Calculated properties

Crystal & Space group & System & Method & Remark & Result \\
\hline
LaAgOSe & P4/nmm & - & r2SCAN meta-GGA & without LO-TO splitting & maximum zone-center phonon frequency (no LO-TO splitting) 436 1/cm \\
rhombohedral GaIr$_3$La$_2$ & R$\bar{3}$m & - & DFT (PBEsol) & - & elastic constant C$_{33}$ 267.3 GPa; elastic constant C$_{44}$ 24.17 GPa; orientationally averaged unscreened plasma frequency 3.507 eV; unscreened plasma energy in the basal plane 3.584 eV; c-axis Drude plasma frequency 3.349 eV; ⟨ρλ⟩ (orientational average) 19.94 10⁻¹⁶ Ω m² \\
MgHgS2 & P3m1 & +2.25% uniaxial strain along [1-100] & HSE06 hybrid DFT & - & theoretical band gap 1.45 eV \\
tetragonal W$_2$V & I4/mmm & +4.5% shear strain between [001] and [110] & optB88-vdW & - & theoretical band gap 0.00 eV \\